Computed values

compound, symmetry, method, CIELAB lightness, color coordinate a*, CIELAB b*, colour coordinate C* (CIELAB)
Ir3 Zn1, No. 44, r2SCAN, 83, 2, 1, 2
Al4 Ru5 Si1, No. 123, r2SCAN, 58, 10, -13, 17
Nb12 Sn3 Ta1, No. 47, r2SCAN, 81, 1, 3, 3
Sn1 Ta1 V2, No. 123, r2SCAN, 79, -2, 5, 5
Pd2 Sn1 Ti2, No. 166, r2SCAN, 79, -2, 4, 4
AuSbAs, P213, r2SCAN, 82, 1, 1, 1
Cu3 Pd4 Zr2, No. 12, r2SCAN, 77, 0.00, -1, 1
Bi1 Li1, No. 123, r2SCAN, 86, 7, 0.00, 7
Ag2AuZn3, Fmmm, r2SCAN, 89, 3, 6, 7
Ca2 In1 Ir2, No. 15, r2SCAN, 74, 0.00, -1, 1
BaMg4Ga, Pmma, r2SCAN, 85, -1, -3, 3
Cu2 Se1, No. 12, r2SCAN+rVV10, 69, 2, 7, 7
Ta5Al, Cmmm, r2SCAN, 81, -1, 6, 6
La1 Mg1 Zn2, No. 225, r2SCAN, 81, 8, 1, 8
La6RhPd5, Immm, r2SCAN, 78, -5, 4, 7
Hf1 Ir2 Sr1 Zr1, No. 119, r2SCAN, 72, -2, 2, 3
Al1 Mn1 Ni2, No. 139, r2SCAN, 73, -1, 3, 3
Be1 Ru3 U2, No. 166, r2SCAN, 84, -1, 2, 3
Au1 Ti3 Zn2, No. 123, r2SCAN, 76, 1, 0.00, 1
Al1 Mn1 Rh2, No. 123, r2SCAN, 75, 1, 5, 5
Ca2 Ga1 P1 Sb1, No. 11, r2SCAN+rVV10, 65, 1, -1, 2
Sc2Ir4AlSi3, P-4m2, r2SCAN, 74, 3, -2, 4
Cr1 Rh1 Ru1 Si1, No. 216, r2SCAN, 78, 0.00, 2, 2
Au3 Pt2 Sr8, No. 65, r2SCAN, 80, 1, 18, 18
ordered W0.75Mo0.25, No. 10, r2SCAN, 80, -1, 3, 3
N1 Ni1 Zr3, No. 63, r2SCAN, 77, 5, 9, 10
Al2 La8 Ru1, No. 12, r2SCAN, 82, 0.00, -1, 1
Sc2MgGa, Fm-3m, r2SCAN, 78, 2, 3, 4
Au4 Ca3 Mg7, No. 12, r2SCAN, 90, -1, 4, 5
BaIr2GeAs, I4mm, r2SCAN, 73, 7, 8, 11
Ga5 Ru6 Sb1, No. 71, r2SCAN, 70, -7, -5, 9
La2Sc2Pt2O, I4/mmm, r2SCAN, 77, -7, 17, 18